Calculated properties

Formula	Space group	Method	Bulk modulus [GPa]
Al2PAs	R3m	MACE-MPA-0+D3(BJ) (machine-learned potential)	96